TaNbO2Br4I2 in Cm (-0.8% uniaxial strain along [001]) was studied in rVV10 (remark: without LO-TO splitting), where its highest-frequency Γ mode without LO–TO splitting equals 424 1/cm.
GaAg8 in I4/mmm was studied in PBEsol, where its cell volume per atom equals 16.5 Å³/atom.
Within PBEsol, ZnRh3Ca2 in R-3m is found to have a formation energy of -0.44 eV per atom.
MgCd2S2Te in P3m1 was studied in HISS, where its lowest zone-center optical phonon frequency (negative if imaginary) equals 36.39 1/cm.
Within r²SCAN+D3(BJ), LaIBr2 in Cmc2_1 (+2% [100] uniaxial strain) is found to have a lowest zone-center optical phonon frequency (negative if imaginary) of 48.41 1/cm.
Within MEAM (force field), CoFeMn2 in Pmm2 (external pressure of 4 GPa) is found to have a cell volume per atom of 11.5 Å³/atom.
SnZn3Se3Te in R3m was studied in HSE06, where its cell volume per atom equals 27.9 Å³/atom.
In3ZrHf2Mg6 in C2/m was studied in SevenNet-0 (machine-learned potential), where its VRH shear modulus G equals 18.48 GPa, its VRH-averaged elastic modulus E equals 50.85 GPa, its max. Γ phonon freq. (computed cell) equals 231.2 1/cm, its excess enthalpy over a mechanical mixture of P4/mmm Mg2HfIn and P4/mmm Mg2ZrIn equals 0.067 meV atom⁻¹, its polycrystalline Poisson's ratio ν (Hill average) equals 0.376 and its polycrystalline longitudinal sound velocity equals 3.920 km/s.
Within PBEsol, CuNiBa2As2 in P-6m2 (in the unit cell of Ba2NiAuAs2) is found to have a product of resistivity and electron mean free path in the ab plane of 17.44 10⁻¹⁶ Ω m².
Nb4Ti4Se3S in I4mm was studied in vdW-DF-cx (remark: doubtful: it includes the strain energy of another functional's geometry), where its formation energy equals -0.84 eV per atom.
Within PBEsol, SnAlGa4Ni6 in I4/mmm is found to have a lowest zone-center optical phonon frequency (negative if imaginary) of 55.04 1/cm.
Within r2SCAN, Nb3WSi3Ge in Pm is found to have a cell volume per atom of 16.0 Å³/atom.
SnSi3 in Pmmn (under biaxial strain of -0.75% in the (010) plane) was studied in OFR2, where its strain energy equals 1.615 meV atom⁻¹ and its mean in-plane stress σ_∥ (positive = tensile) equals -1.284 GPa.
Ni3Si in Pm-3m (+2% uniaxial strain along [110]) was studied in PBEsol, where its lowest zone-center optical phonon frequency (negative if imaginary) equals 196.3 1/cm.
Within r2SCAN, Cu2AgAl in P4mm is found to have a basal-plane ρ_e-ph at 300 K of 5.221 μΩ-cm, a phonon-limited resistivity along the c axis at 300 K of 5.864 μΩ-cm, a dimensionless electron–phonon coupling λ_el-ph of 0.296 and an electronic MFP λ_e (T = 300 K) of 16.36 nm.
GaHg2AgS4 in I-42m (under biaxial strain of +1% in the (001) plane) was studied in LDA, where its cell volume per atom equals 22.7 Å³/atom.
Ga2AgLiTe4 in I-4 was studied in PBEsol, where its formation energy equals -0.40 eV per atom.
Sr3Fe2PbO9 in P-3m1 was studied in HSE12s, where its cell volume per atom equals 12.4 Å³/atom.
Within PET-OMat-S (machine-learned potential), ZnFe2MnN in P4/mmm is found to have a cell volume per atom of 10.9 Å³/atom.
Bi2Sc6SbS3 in C2/m (-0.8% [010] uniaxial strain) was studied in r2SCAN (remark: without LO-TO splitting), where its highest-frequency Γ mode without LO–TO splitting equals 299 1/cm.
Within r²SCAN+rVV10, InSc3N4 in I4/mmm (external pressure of 1.5 GPa) is found to have a computed bandgap energy of 0.97 eV.
Within LDA, LaScPtSi2 in I-4m2 is found to have a N(E) within ~0.2 eV of E_F of 0.328 states/eV per atom.
ilmenite magnesium titanium trioxide (-1.5% [0001] uniaxial strain) was studied in HSE06, where its computed bandgap energy equals 5.25 eV. In the lab, unstrained MgTiO3 (geikielite, R-3) shows a band gap of 3.7 eV.
Bi2GaScS6 in Pm was studied in PBEsol (remark: doubtful), where its static dielectric constant ε_0 equals 37.0.